First-principles data

According to r2SCAN+rVV10, GaAs (gallium arsenide) in P42/mnm has an energy of formation of -0.35 eV per atom. Experimentally, GaAs (F-43m) has a formation enthalpy of -0.369 eV/atom (298 K). At the r2SCAN+U level, MoNbO4 in I41md shows a density of 5.82 g/cm³ and an energy above competing phases of -43 meV/atom. At the r2SCAN+rVV10 level, YPSe4 in P-1 shows a shear modulus of 11 GPa and a Young's modulus of 29 GPa. At the Boltzmann equation in the hybrid HSE06 level, NiMgO2 in R-3m (temperature: 300, grain: 20) (remark: without scattering by spins) shows a mean lattice thermal conductivity at 300 K by the Boltzmann equation in HSE06 of 23.98 W/(m K), a lattice thermal conductivity in its worst direction at 300 K by the Boltzmann equation in HSE06 of 20.83 W/(m K), a ratio of the best direction's lattice thermal conductivity to the worst's at 300 K by the Boltzmann equation in HSE06 of 1.23 and a mean lattice thermal conductivity in HSE06 at 300 K in grains of 20 nm of 9.3 W/(m K).